First-principles data

We ran r²SCAN on an In atom (bonded to 5 O; to 6 O without the defect; 3.64 Å from the defect) at interstitial H (charge +1; as a hydroxyl; nearest metals Ga at 2.5 Å, In at 2.7 Å, Zn at 2.8 Å, Ga at 3.1 Å and In at 3.1 Å) in amorphous oxide with a metal composition of In:Ga:Zn = 3:2:1 (remark: not checked against measurements; a learned potential made the glass; includes a lasting rearrangement of the glass; without the cell's charged background, about 0.2 eV higher per unit of positive charge; with the core hole its sign may differ) and found that its In 1s binding energy shift without final-state effects, relative to the In average in the defect-free film is 0.38 eV and its change in the atom's initial-state In 1s binding energy on introducing the defect is -0.02 eV.